First-principles data

Formula	Symmetry	Case	Functional	Magnetic moment per atom [Bohr magnetons per atom]
Co2Pd	-	(001) film, about 12 Å thick ({110} on the underlying cubic axes)	DFT (PBE)	1.32
Bi2In2Eu(10-10)	P-3m1, no. 164	13.9 Å film	r2SCAN meta-GGA	1.43